Compound, Symmetry, Case, Method, Remark, Result
diamond cubic Si, Fd-3m, "N on Si's site next to Te on Si's site, charge +1, C3v symmetry, atom: the defect's N, with 3 Si as neighbours", DFT-r2SCAN, -, on-site force constant along the stiffest axis (all other atoms fixed) 19.3 eV/Å²; middle eigenvalue of the on-site force-constant matrix with all other atoms held fixed 18.9 eV/Å²; on-site force constant along the softest direction (all other atoms fixed) 6.32 eV/Å²
α-quartz SiO2, P3221, "C–vacancy complex (CSi–VSi), charge 0, C1 symmetry, atom: the defect's C, with 4 O as neighbours", DFT-r2SCAN, may depend on the cell's size and k-points, on-site force constant along the stiffest axis (all other atoms fixed) 45.9 eV/Å²; middle eigenvalue of the on-site force-constant matrix with all other atoms held fixed 41.5 eV/Å²; on-site force constant along the softest direction (all other atoms fixed) 32.9 eV/Å²
m-HfO2, -, "Si–Si complex (SiHf–SiHf), charge 0, C1 symmetry, atom: the defect's Si with the longer distance to its nearest O, with 5 O as neighbours", DFT-r2SCAN, -, on-site force constant along the stiffest axis (all other atoms fixed) 29.5 eV/Å²; middle eigenvalue of the on-site force-constant matrix with all other atoms held fixed 24.9 eV/Å²; on-site force constant along the softest direction (all other atoms fixed) 17.6 eV/Å²
wurtzite GaN, -, "As–H complex (As_{N}–H_{i}), charge -1, Cs symmetry, atom: the defect's H, with 3 Ga as neighbours", DFT-r2SCAN, -, on-site force constant along the stiffest axis (all other atoms fixed) 12.8 eV/Å²; middle eigenvalue of the on-site force-constant matrix with all other atoms held fixed 6.50 eV/Å²; on-site force constant along the softest direction (all other atoms fixed) 5.17 eV/Å²; harmonic zero-point energy difference (H minus D) 78 meV